- Ta(NMe2)5 adsorbed on bare Cu(100), coverage 0.99 per nm², intact: r2SCAN+rVV10 closest bonding distance of adsorbate H to surface Cu 2.09 Å, largest Δd(Ta-N) on adsorption 0.024 Å, largest Δd(C-H) on adsorption 0.018 Å